DFT results

Within PET-MAD-S 1.6 (machine-learned potential), Rb2LiCdF6 (space group Fm-3m) (biaxial ε∥ = -0.5%, (001) plane) is found to have a total energy per atom referenced to zero strain of 0.164 meV/atom and a direction-averaged in-plane stress σip (positive for tension) of -0.328 GPa.